Computed values

Calculations on a melt-quenched W2B interlayer about 10 Å thick between bcc W(110) electrodes (3 small samples computed, value for the lowest in energy, bottom layer written first and top layer last, close-packed atomic rows parallel) with PBEsol + Landauer transport (remark: the same calculation in r2SCAN missed its lab check on sharp joins of pure metals; a learned potential made the glass; the film has reacted with the leads) yield a Sharvin-corrected specific resistance of 2.81 fΩ m², a ⟨R⟩, average electron reflection probability of 71.5 % and an area-normalised Landauer conductance, G/A of 0.2539 ×10¹⁵ S/m².
Calculations on 7.9 C atoms/nm² at the interface between CsCl-type IrAl(110) and CsCl-type IrAl(110) (stack given from the bottom upwards, close-packed rows aligned) with PBEsol + spin-orbit coupling + Landauer transport (remark: the same calculation in r2SCAN missed its lab check on sharp joins of pure metals; an idealized interface; a lower structure may exist) yield a Sharvin-corrected specific resistance of 6.45 fΩ m², a ⟨R⟩, average electron reflection probability of 66.0 % and an area-normalised Landauer conductance, G/A of 0.1023 ×10¹⁵ S/m².
With r2SCAN + Landauer transport, we obtain for the fcc Cu(111)/O/fcc Cu(111) junction with 7.5 O atoms per nm² (stacking from bottom to top, close-packed rows parallel, leads aligned) (remark: this method missed its lab check on sharp joins of pure metals; an idealized interface) a Sharvin-corrected specific resistance of 1.27 fΩ m², a ⟨R⟩, average electron reflection probability of 58.7 % and an area-normalised Landauer conductance, G/A of 0.4607 ×10¹⁵ S/m².
With LAK + Landauer transport, we obtain for the hcp Ru(0001) / L12 Ni3Si(111) junction (listed from the bottom up, matched at 13:4 surface cells, strained by up to 0.2%, each crystal's close-packed rows turned from the last one's by 14°) (remark: the same calculation in r2SCAN missed its lab check on sharp joins of pure metals; an idealized interface) a Sharvin-corrected specific resistance of 3.02 fΩ m², a ⟨R⟩ for electrons impinging from the bottom Ru lead of 87.4 %, a mean electron reflection probability, upper Ni3Si side of 40.3 % and an area-normalised Landauer conductance, G/A of 0.2114 ×10¹⁵ S/m².
Calculations on the Σ9 (114)[1-10] symmetric tilt grain boundary in bcc Nb with PBEsol + Landauer transport (remark: the same calculation in r2SCAN missed its lab check; a lower structure may exist) yield a Sharvin-corrected specific resistance of 0.662 fΩ m², a ⟨R⟩, average electron reflection probability of 56.2 % and an area-normalised Landauer conductance, G/A of 0.8488 ×10¹⁵ S/m².
Calculations on the Σ21 (4-21)[11-2] symmetric tilt grain boundary in fcc Ir with PBEsol + Landauer transport (remark: the same calculation in r2SCAN missed its lab check) yield a Sharvin-corrected specific resistance of 0.580 fΩ m², a ⟨R⟩, average electron reflection probability of 54.3 % and an area-normalised Landauer conductance, G/A of 0.9355 ×10¹⁵ S/m².
Calculations on the Σ59 (7-13)[11-2] symmetric tilt grain boundary in CsCl-type RuAl with r2SCAN + Landauer transport (remark: this method missed its lab check on pure metals' clean boundaries) yield a Sharvin-corrected specific resistance of 1.13 fΩ m², a ⟨R⟩, average electron reflection probability of 60.0 % and an area-normalised Landauer conductance, G/A of 0.5321 ×10¹⁵ S/m².
With PBEsol + Landauer transport, we obtain for the Σ41 (910)[001] symmetric tilt grain boundary in bcc W (remark: the same calculation in r2SCAN missed its lab check) a Sharvin-corrected specific resistance of 0.524 fΩ m², a ⟨R⟩, average electron reflection probability of 33.5 % and an area-normalised Landauer conductance, G/A of 0.6391 ×10¹⁵ S/m².